DFT results

We ran r2SCAN meta-GGA on tetragonal Au$_2$RuY$_3$ [P4/mmm, #123] and found that its Au-site V$_{zz}$ is -5.11 ×10²¹ V/m² and its asymmetry parameter of the electric field gradient at Au is 0.00.
When LaPt2Al9 [I41/amd] is calculated with r2SCAN meta-GGA, the Pt-site V$_{zz}$ is 9.13 ×10²¹ V/m² and the asymmetry parameter of the electric field gradient at Pt is 0.23.
We ran r2SCAN meta-GGA on rhombohedral AuPd$_2$Ni [R$\bar{3}$m, #166] and found that its Au-site V$_{zz}$ is 6.94 ×10²¹ V/m², its asymmetry parameter of the electric field gradient at Au is 0.00, its modulus of the gold nuclear quadrupole coupling e²Qq/h is 91.8 MHz and its max. NQR freq. (Au) is 45.9 MHz.
When monoclinic IrCeH$_4$ [C2/c, #15] is calculated with r2SCAN meta-GGA, the Ir-site V$_{zz}$ is 83.3 ×10²¹ V/m², the asymmetry parameter of the electric field gradient at Ir is 0.04, the modulus of the iridium nuclear quadrupole coupling e²Qq/h is 1644 MHz and the max. NQR freq. (Ir) is 822 MHz.